Computed values

Compound  Space group  System  Method  Remark  Result
(010) Ba2InPt2 surface  No. 15  9.3 Å thick film  r2SCAN meta-GGA  -  N(E) within ~0.2 eV of EF 0.514 states/eV per atom
(11-20) Ga2InRhSc4 surface  No. 166  7.1 Å thick film  GGA-PBEsol  -  N(E) within ~0.2 eV of EF 0.880 states/eV per atom
(100) IrSiZr surface  No. 62  13.0 Å thick film  HISS+SOC  -  N(E) within ~0.2 eV of EF 0.454 states/eV per atom
(100) Mg4Sn3 surface  No. 71  4.9 Å thick film  GGA-PBEsol  -  N(E) within ~0.2 eV of EF 0.525 states/eV per atom
(110) Al2Sc3Zn surface  No. 123  4.6 Å thick film  HSE06 hybrid DFT  -  N(E) within ~0.2 eV of EF 0.684 states/eV per atom
(311) Cu3Au-type Pt3Sn surface  -  6.0 Å thick film  vdW-DF2  -  N(E) within ~0.2 eV of EF 0.684 states/eV per atom
Sr2Ag2In  C2/c  (100) surface, 15.4 Å film  GGA-PBEsol  -  N(E) within ~0.2 eV of EF 0.618 states/eV per atom
(10-11) As2Mg2Y surface  No. 164  13.1 Å thick film  BEEF-vdW  -  N(E) within ~0.2 eV of EF 0.394 states/eV per atom
BaScAu  P4/nmm  (101) surface, 12.1 Å film  AM05  -  N(E) within ~0.2 eV of EF 1.331 states/eV per atom
NiAgCu5  R3m  -  r2SCAN+rVV10  -  N(E) within ~0.2 eV of EF 0.415 states/eV per atom; spin polarization near EF -21.81 %; maximum local spin moment 0.400 μ_B
(110) Ir4Rh surface  No. 87  8.5 Å thick film  r2SCAN+SOC  -  N(E) within ~0.2 eV of EF 1.258 states/eV per atom
In2ScY2  No. 127  -  GGA-PBEsol  -  N(E) within ~0.2 eV of EF 0.966 states/eV per atom
(001) AlTi3Zn surface  No. 63  7.8 Å thick film  vdW-DF-cx  -  N(E) within ~0.2 eV of EF 1.330 states/eV per atom
ZrCu3  P63/mmc  -  GAM  -  N(E) within ~0.2 eV of EF 0.789 states/eV per atom
(100) Mo2Nb3W3 surface  No. 71  9.0 Å thick film  HSE12  -  N(E) within ~0.2 eV of EF 0.440 states/eV per atom
(001) AlNi4 surface  No. 87  3.5 Å thick film  DFT-LDA  -  N(E) within ~0.2 eV of EF 1.502 states/eV per atom
(100) IrSrTa surface  No. 129  4.5 Å thick film  MVS  doubtful  N(E) within ~0.2 eV of EF 0.619 states/eV per atom
CrRu2  No. 12  -  HSE06 hybrid DFT  -  N(E) within ~0.2 eV of EF 0.650 states/eV per atom
(010) Cu2NiSc3 surface  No. 65  13.4 Å thick film  GGA-PBEsol  -  N(E) within ~0.2 eV of EF 0.845 states/eV per atom
(11-20) AlB2-type B2Cr surface  -  7.4 Å thick film  GGA-PBEsol  -  N(E) within ~0.2 eV of EF 0.608 states/eV per atom; spin polarization near EF -9.58 %; maximum local spin moment 0.625 μ_B
BaPd2Ga  P63/mmc  (10-10) surface, 3.8 Å film  GGA-PBEsol  -  N(E) within ~0.2 eV of EF 0.549 states/eV per atom
(110) Cr5Mo4 surface  No. 139  18.9 Å thick film  HSEsol  -  N(E) within ~0.2 eV of EF 0.525 states/eV per atom
Ta4Ru  I4/m  (100) surface, 3.6 Å film  HSE06 hybrid DFT  -  N(E) within ~0.2 eV of EF 0.604 states/eV per atom
BPt2  -  (010)-oriented film, ca. 8 Å thick, outermost platinum exchanged for nickel  HSE06 hybrid DFT  -  N(E) within ~0.2 eV of EF 0.259 states/eV per atom